First-principles data

WS$_2$ doped to 10^18.15 cm⁻³ with niobium and grown at 575 °C with the anion chemical potential a fraction 0.7 of the way from the anion-poor to the anion-rich limit was studied in r²SCAN (remark: in holes, at the solubility limit), where its log10 of the doping limit per cm³ equals 20.39.